First-principles data

Cs10AgAuO4Te2 (space group I4/mmm, tetragonal) / HSE06 (remark: doubtful: it includes the strain energy of another functional's geometry) / energy of mixing from Cs5AgO2Te and Cs5AuO2Te in the P4/mmm structure: 0.183 meV/atom